Simulation summary

SCAN predicts that ZnSnSeTe [P3m1] (remark: doubtful: it includes the strain energy of another functional's geometry) has a formation energy from the elements of -0.3 eV/atom.